First-principles data

Ru(0001) with 1 ML of H in fcc sites, surface Ru atom (bonded to 3 H and 9 Ru, and to Zr of the adsorbate; level with the adsorbate-free surface's top heavy atom) beside intact adsorbed Zr(NMe2)4, adsorption density 0.99 nm⁻²
functional: RPBE ΔSCF on r²SCAN+rVV10 geometries
remark: its lab check passed, but had no case like this; partly dissociated, with a bond stretched by over 18%; a bond of the surface opens
binding energy of the Ru 3d5/2 photoemission line (zero at the Fermi level, calibrated using one measured line): 279.83 eV
Ru 3d5/2 chemical shift referenced to the substrate's own Ru 3d5/2 line: -0.16 eV

bare RuAl(110), surface Ru atom (bonded to 6 Al and 4 Ru, and to Cl and Al of the adsorbate; 0.1 Å above the adsorbate-free surface's top heavy atom; one of 2 alike) beside intact adsorbed AlMeCl2, coverage 1.00 per nm²
functional: PBEsol ΔSCF on r²SCAN+rVV10 geometries
remark: its lab check passed, but had no case like this; its calibration, in a metal, may not carry over; at best metastable, as a reacted form is lower
binding energy of the Ru 3d5/2 photoemission line (zero at the Fermi level, calibrated using one measured line): 278.82 eV